Computed values

an isolated Mg adatom on the bare TiC(100) surface was studied in r2SCAN+rVV10 (remark: this method missed its lab check on barriers), where its hopping diffusion barrier in the easiest direction equals 0.261 eV.
Within DD-r2SCAN, Nb on Ga's site in β-Ga2O3 (space group C2/m) (on the Ga site with 6 O neighbours at a mean 2.00 Å, net spin 0 μB at charge +2 and 1 μB at charge +1) (remark: the host also self-traps holes; such values missed their lab check) is found to have a vertical emission energy if radiative (hole capture at charge +1) of 2.49 eV and a vertical photoionization energy (hole release from charge +2) of 4.78 eV.
The point defect Au_{Si} in β-carborundum (spin state with total moment 3 μB for defect charge 0 and 2 μB for defect charge -1) was studied in HSE06 + one-dimensional multiphonon theory (remark: the spin is unsure; from an extrapolated curve; such values missed their lab check badly, and real capture can be far faster), where its direct multiphonon capture cross-section at 300 K (electron capture at charge 0) equals 5.7e-16 cm², its direct multiphonon capture cross-section at 150 K (electron capture at charge 0) equals 6e-16 cm², its direct multiphonon capture cross-section at 450 K (electron capture at charge 0) equals 6.5e-16 cm², its direct multiphonon capture coefficient at 300 K (electron capture at charge 0) equals 1.2e-08 cm³/s and its activation energy of the capture cross-section near 300 K (electron capture at charge 0) equals 0.00 eV.
Within r2SCAN on HSE06 geometries, N on O's site next to Zn on In's site in bixbyite In2O3 (space group Ia-3) (charge +3, spin 1/2, on the In site with 6 O at a mean 2.19 Å, about C1 symmetry, nucleus: In with 5 O at 2.07 to 2.17 Å, 3.69 Å from the atom with the most spin) (remark: the isotropic part lacks core polarization) is found to have an isotropic ¹¹⁵In hyperfine coupling a of -6.18 MHz and an axial ¹¹⁵In hyperfine coupling b (A∥ = a + 2b) of 0.43 MHz.
Within RPBE ΔSCF on r2SCAN+rVV10 geometries, a C atom (in a molecule with no bond to the surface; bonded to 3 C and Pt) of intact adsorbed Pt(MeCp)Me3 on clean NiAl(110) surface (adsorbed at an areal density of 1.08/nm²) (remark: not checked against measurements; a charge-transfer final state, so the main line may lie higher) is found to have a core-level C 1s binding-energy shift (relative to C bonded to 3 C and Pt in gaseous Pt(MeCp)Me3, after adding the adsorbate-free surface's work function) of -0.81 eV.
Within DFT (PBEsol), the band of the umbrella of CH3 bonded to N (mixed with the antisymmetric deformation of CH3 bonded to Si; 2 modes per cell) at the reacting site after the step SiMe3(NMe2) → SiMe3* + NMe2* on bare GaAs(110) (1.4 nm² cell) (remark: not checked against measurements; the product may have lower forms) is found to have an infrared intensity (per cell, field normal to the surface) of 2.1 km/mol.
Within r2SCAN on HSE06 geometries, the Cu_{Zn}-Na_{Zn} associate in ZnO (zinc monoxide) (charge 0, spin 1, about Cs symmetry, nucleus: Na with 4 O at 2.17 to 2.25 Å, part of the defect, 3.17 Å from the atom with the most spin) is found to have a quadrupole coupling eQVzz/h of ²³Na of 1.38 MHz and a net spin on the atom (in its Voronoi cell) of 0.002 electrons.
The Al_{Si}-C_{N} associate in β-trisilicon tetranitride (lowest-energy configuration for each charge state) was studied in r2SCAN meta-GGA (remark: the pair may not be bound; the supercell may bias an open shell's anisotropy; not checked against measurements), where its slope of the formation energy with tensile biaxial strain in the (001) plane (charge -1, Fermi level at the valence band top) equals -166 meV/%, its slope of the formation energy with tensile strain under uniaxial stress along [100] (charge -1, Fermi level at the valence band top, minimum over orientations) equals -58 meV/% and its slope of the formation energy with tensile strain under uniaxial stress along [100] (charge -1, Fermi level at the valence band top, maximum over orientations) equals -35 meV/%.
Within r2SCAN molecular dynamics, the recoil ejection of F from the surface of F-bearing amorphous HfO₂, rearranged (PKA: outermost F with 1 F–Hf bond to the surface, direction: outward normal, cell: 1.19 nm², temperature: 0 K) (remark: not checked against measurements; the fragment may still share charge with the slab where its flight was stopped; a learned potential made the glass) is found to have a threshold recoil energy of 7.83 eV and a ratio of the threshold recoil energy to the frozen-atom removal energy of 1.07.
Within LC-ωPBE-D3(BJ)/SMD//B3LYP-D4, the aqueous reaction H2O + SiF3(SiH2OH) → SiH3(OH) + SiF3(OH) (undissociated molecules at 1 mol/L in pure water, no explicit solvent) (remark: checked against only a few measurements) is found to have a Gibbs energy of reaction at 25 °C of -116.2 kJ/mol.
Within BEEF-vdW on rev-vdW-DF2 geometries, an ordered monolayer of the phosphonic acid C18H39O3P (R-PO(OH)2 → RPO3H* + ½ H2, R = octadecyl) on pristine ZrN(100) (remark: not checked against measurements; a small difference, which magnifies errors) is found to have a reaction energy per added molecule (on going from 3.18 to 3.82 per nm², negative if favourable) of -4.3 eV and a reaction energy per added molecule (on going from 3.82 to 4.77 per nm², negative if favourable) of -5.0 eV.
An O atom (bonded to 2 Si at 1.61 to 1.64 Å with an angle of 128°; 3.8 Å from the defect's centre; 0.9 Å into the amorphous SiO2 from the Si0.75Ge0.25/SiO2 interface at the channel's upper face) at P on Si's site with added H (charge 0; 1.9 Å into the Si0.75Ge0.25 from the Si0.75Ge0.25/SiO2 interface at the channel's upper face) in a stack of HfO₂/SiO₂/strained-Si₀.₇₅Ge₀.₂₅(001) stack (Si in-plane lattice parameter) was studied in HSE06 ΔSCF (remark: atoms' shifts narrowly missed their lab check; one small model of the interface; the alloy is an ordered stand-in), where its core-level O 1s binding-energy shift (relative to the same atom without the defect) equals -0.17 eV.